Calculated properties

Ca4Mg (#87) | DFT-PBEsol | DOS within ~0.4 eV of E_F: 1.175 states/eV per atom
Pr2Ni2ON3 (Fmmm) | DFT-PBEsol | DOS within ~0.4 eV of E_F: 1.539 states/eV per atom | spin polarization around the Fermi energy: 68.88 % | largest atomic spin magnetic moment: 1.312 μ_B
HfCoGe2 (#129) | DFT-HSE06 | DOS within ~0.4 eV of E_F: 0.303 states/eV per atom
AlV3O6 (#8) | DFT-r2SCAN | DOS within ~0.4 eV of E_F: 0.329 states/eV per atom | spin polarization around the Fermi energy: 99.85 % | largest atomic spin magnetic moment: 1.950 μ_B
V3W3Mo (#2) | DFT (LDA) | DOS within ~0.4 eV of E_F: 0.750 states/eV per atom
Ba2Ag3GaAl4 (P-4m2) | DFT-PBEsol | DOS within ~0.4 eV of E_F: 0.572 states/eV per atom
CaMg11Pd (#12), Cd incorporated on the Mg sublattice (next to 10 Mg), 4.55% Cd-doped | AM05 | DOS within ~0.4 eV of E_F: 0.479 states/eV per atom
Hf2Rh (#227) | HSEsol | DOS within ~0.4 eV of E_F: 0.641 states/eV per atom
Fe13Ge3 (#221) | SCAN+rVV10 | DOS within ~0.4 eV of E_F: 0.678 states/eV per atom | spin polarization around the Fermi energy: -44.69 % | largest atomic spin magnetic moment: 2.753 μ_B
hafnium disilicide (#15), In incorporated on the Hf sublattice, sublattice concentration 1/10 | DFT-PBEsol | DOS within ~0.4 eV of E_F: 0.292 states/eV per atom
Co3BSn (#221) | DFT-PBEsol | DOS within ~0.4 eV of E_F: 0.796 states/eV per atom
hexagonal Pd2Ge (#189) | r2SCAN+rVV10 | DOS within ~0.4 eV of E_F: 0.242 states/eV per atom
Ti5Ta5Si6 (#38), neutral vacancy on the Ta sublattice (next to 5 Si, 6 Ta and 4 Ti), calculated in a cell of 32 atoms | r2SCAN+SOC | DOS within ~0.4 eV of E_F: 0.624 states/eV per atom
Sc5Si3 (#193), Sb incorporated on the Sc sublattice (15-fold site), sublattice concentration 1/20 | SG4 | DOS within ~0.4 eV of E_F: 0.684 states/eV per atom
Zr3Ti3CoSe2 (P-62m) | DFT-HSE06 | DOS within ~0.4 eV of E_F: 0.496 states/eV per atom | polycrystalline shear modulus in the Voigt-Reuss-Hill approximation: 87.66 GPa | polycrystalline Young's modulus (Hill): 218.6 GPa | stiffness matrix element C11: 242.0 GPa | stiffness matrix element C12: 87.97 GPa | stiffness matrix element C13: 95.99 GPa
Rh2Pd7 (P-31m) | HISS | DOS within ~0.4 eV of E_F: 1.100 states/eV per atom